First-principles data

At the DFT-PBEsol level, Nb self-diffusion along the Σ5 (310)[001] symmetric tilt grain boundary in bcc Nb (remark: the same calculation in r2SCAN missed its lab check; may depend on the cell's width) shows a self-interstitial migration barrier along [1-30] (Nb) of 1.13 eV.